Calculated properties

With ωB97M-V/C-PCM//B3LYP-D4, we obtain for the aqueous cleavage of the Si-O bond of SiF2-O in the ring SiF2O(SiH2O) (a cluster model of strained SiO2) by F⁻ (1 M etchant, 3 more waters treated explicitly, associative channel) (remark: this method missed its lab check; rough, as its top isn't a saddle) a Gibbs energy barrier at 25 °C (largest rise from the reactants or any minimum reached first) of 37.6 kJ/mol and a log10 of the Eyring rate per bond in s⁻¹ (25 °C, 1 mol/L of etchant) of 6.2. Calculations on the aqueous cleavage of the Ge-Ge bond of Ge(OH)-Ge at a corner of a ten-atom cage cut from germanium and capped with H, as on a (111) face (a cluster model of germanium) by HF (3 additional explicit water molecules, 1 M etchant, direct pathway without an adduct, not the lowest path found) with r2SCAN-D4/SMD//B3LYP-D4 (remark: this method missed its lab check; rough, as a constrained structure stands in for a saddle; ωB97M-V's barriers for Ge and SiGe are far above those from measured etch rates) yield a Gibbs energy barrier at 25 °C (largest rise from the reactants or any minimum reached first) of 127.3 kJ/mol. Calculations on the aqueous cleavage of the Si-O bond of Si(OH)2F-OH by HO2⁻ (keeping its O-O bond) (3 further explicit waters, etchant at 1 mol/L, associative path) with ωB97M-V/SMD//B3LYP-D4 (remark: this method missed its lab check) yield a Gibbs energy barrier at 25 °C (largest rise from the reactants or any minimum reached first) of 58.0 kJ/mol, a log10 of the Eyring rate per bond in s⁻¹ (25 °C, 1 mol/L of etchant) of 2.6 and a log10 of the second-order Eyring rate constant per bond in L mol⁻¹ s⁻¹ (25 °C, dilute limit) of 6.4. Calculations on the splitting of the Ti–N bond of TiF₃-NH₂ (a molecular model of the oxidised surface of titanium nitride) on reaction with HCl in water (3 additional explicit water molecules, 1 M preassociated etchant, incoming ligand binds to the metal first) with r2SCAN-D4/SMD//B3LYP-D4 (remark: this method missed its lab check; the metal has fewer neighbors than in many solids, so may react far more easily than its film; the metal may hold too few waters; ωB97M-V's barriers on metals are below measured ones) yield a Gibbs energy barrier at 25 °C (largest rise from the reactants or any minimum reached first) of 59.1 kJ/mol and a log10 of the Eyring rate per bond in s⁻¹ (25 °C, 1 mol/L of preassociated etchant) of 2.4. With r2SCAN-D4/SMD//B3LYP-D4, we obtain for the reaction in which H₂O₂ oxidizes the Si-Si bond of the silicon model cluster SiH(SiH₃)₂-SiH₃ in water (stepwise oxidation mechanism, 6 additional explicit waters, etchant concentration 1 mol/L) (remark: this method missed its lab check) a Gibbs energy barrier at 25 °C (largest rise from the reactants or any minimum reached first) of 80.7 kJ/mol and a log10 of the Eyring rate per bond in s⁻¹ (25 °C, 1 mol/L of etchant) of -1.3. With ωB97M-V/SMD//B3LYP-D4, we obtain for the aqueous cleavage of the Si-H bond of SiH(OH)2-H by HF (3 further explicit waters, etchant at 1 mol/L, associative path) (remark: this method missed its lab check) a Gibbs energy barrier at 25 °C (largest rise from the reactants or any minimum reached first) of 67.1 kJ/mol, a log10 of the Eyring rate per bond in s⁻¹ (25 °C, 1 mol/L of etchant) of 1.0 and a log10 of the second-order Eyring rate constant per bond in L mol⁻¹ s⁻¹ (25 °C, dilute limit) of 1.0. Calculations on the aqueous-phase attack of the HF₂⁻ ion that cleaves the Si–N bond of SiF₃-NHSiH₃ (a cluster representing silicon nitride) (1 M etchant, 6 more waters treated explicitly, associative channel, distinct from the lowest-lying path found) with ωB97M-V/C-PCM//B3LYP-D4 (remark: this method missed its lab check; the vibrations don't confirm a saddle; ωB97M-V's Si-N barriers are far below those from measured etch rates) yield a Gibbs energy barrier at 25 °C (largest rise from the reactants or any minimum reached first) of 43.3 kJ/mol. With r2SCAN-D4/SMD//B3LYP-D4, we obtain for the aqueous cleavage of the Si-N bond of SiF3-NHSiF3 (a cluster model of silicon nitride) by OH⁻ (3 further explicit waters, etchant at 1 mol/L, associative path) (remark: this method missed its lab check; ωB97M-V's Si-N barriers are far below those from measured etch rates) a Gibbs energy barrier at 25 °C (largest rise from the reactants or any minimum reached first) of 71.5 kJ/mol and a log10 of the Eyring rate per bond in s⁻¹ (25 °C, 1 mol/L of etchant) of 0.3. With PBE0-D3(BJ)/SMD//B3LYP-D4, we obtain for aqueous-phase Si–H bond breaking induced by NH₂O⁻ in the SiH(GeH₃)₂–H cluster representing SiGe (1 M etchant, 3 more waters treated explicitly, associative channel) (remark: this method missed its lab check) a Gibbs energy barrier at 25 °C (largest rise from the reactants or any minimum reached first) of 73.8 kJ/mol and a log10 of the Eyring rate per bond in s⁻¹ (25 °C, 1 mol/L of etchant) of -0.1. Calculations on the aqueous oxidation of the Si-H bond of Si(OH)-H on an edge of a ten-atom cage cut from silicon and capped with H, as on a (100) face (a cluster model of silicon) by H2O2 with NH3 (3 further explicit waters, etchant at 1 mol/L, its parts already together, multistep oxidation) with ωB97M-V/SMD//B3LYP-D4 (remark: this method missed its lab check; probably too high, as this functional overestimates saddles with a long O-O bond) yield a Gibbs energy barrier at 25 °C (largest rise from the reactants or any minimum reached first) of 82.2 kJ/mol and a log10 of the Eyring rate per bond in s⁻¹ (25 °C, 1 mol/L of preassociated etchant) of -1.6. Calculations on the wet-etch step in which HF and H₃O⁺ in water jointly break the Ge-Si bond of the SiGe cluster model GeH₂(SiH₃)-SiH₃ (dissociative (D) path, 3 added explicit waters, 1 M preassembled etchant) with ωB97M-V/C-PCM//B3LYP-D4 (remark: this method missed its lab check; ωB97M-V's barriers for Ge and SiGe are far above those from measured etch rates) yield a Gibbs energy barrier at 25 °C (largest rise from the reactants or any minimum reached first) of 190.4 kJ/mol and a log10 of the Eyring rate per bond in s⁻¹ (25 °C, 1 mol/L of preassociated etchant) of -20.6. Calculations on the aqueous cleavage of the Si-Ge bond of SiH3-GeH3 (a cluster model of SiGe) by HF with H3O⁺ (3 further explicit waters, etchant at 1 mol/L, its parts already together, direct path with no adduct) with DLPNO-CCSD(T)/CBS//B3LYP-D4 plus ωB97M-V/SMD solvation (remark: this method missed its lab check; ωB97M-V's barriers for Ge and SiGe are far above those from measured etch rates) yield a Gibbs energy barrier at 25 °C (largest rise from the reactants or any minimum reached first) of 127.3 kJ/mol and a log10 of the Eyring rate per bond in s⁻¹ (25 °C, 1 mol/L of preassociated etchant) of -9.5. Calculations on the aqueous reaction Ga(OH)₂(H₂O)-OSi(OH)₃ + H₃PO₄ (Ga–O cleavage, Ga silicate cluster model) (3 extra explicit H2O, [etchant] = 1 M, incoming ligand coordinates to the metal first) with ωB97M-V/C-PCM//B3LYP-D4 (remark: this method missed its lab check; the metal has fewer neighbors than in many solids, so may react far more easily than its film; the metal may hold too few waters; ωB97M-V's barriers on metals are below measured ones; forms with a further bridge, which can be much lower, were left out) yield a Gibbs energy barrier at 25 °C (largest rise from the reactants or any minimum reached first) of 35.0 kJ/mol and a log10 of the Eyring rate per bond in s⁻¹ (25 °C, 1 mol/L of etchant) of 6.7. Calculations on the cleavage of the Si–Si bond in the Si cluster model SiH(SiH₃)₂-SiH₃ by HF in water (no added explicit waters, c(etchant) = 1 mol dm⁻³, adduct-free direct pathway) with r2SCAN-D4/SMD//B3LYP-D4 (remark: this method missed its lab check) yield a Gibbs energy barrier at 25 °C (largest rise from the reactants or any minimum reached first) of 176.2 kJ/mol and a log10 of the Eyring rate per bond in s⁻¹ (25 °C, 1 mol/L of etchant) of -18.1. Calculations on F⁻-induced Ge–Si bond scission in the SiGe model cluster GeH₂(SiH₃)-SiH₃ in water (1 additional explicit water molecule(s), etchant 1 mol/L, direct mechanism without adduct) with r2SCAN-D4/SMD//B3LYP-D4 (remark: this method missed its lab check; with so few waters the barrier may be far off; ωB97M-V's barriers for Ge and SiGe are far above those from measured etch rates) yield a Gibbs energy barrier at 25 °C (largest rise from the reactants or any minimum reached first) of 130.4 kJ/mol and a log10 of the Eyring rate per bond in s⁻¹ (25 °C, 1 mol/L of etchant) of -10.1. With PBE0-D3(BJ)/SMD//B3LYP-D4, we obtain for the aqueous oxidation of the Si-Si bond of Si(NH2)3-SiH3 (a cluster model of silicon-rich nitride) by HO2⁻ (stepwise oxidation mechanism, 3 additional explicit waters, etchant concentration 1 mol/L) (remark: this method missed its lab check) a Gibbs energy barrier at 25 °C (largest rise from the reactants or any minimum reached first) of 41.3 kJ/mol and a log10 of the Eyring rate per bond in s⁻¹ (25 °C, 1 mol/L of etchant) of 5.6.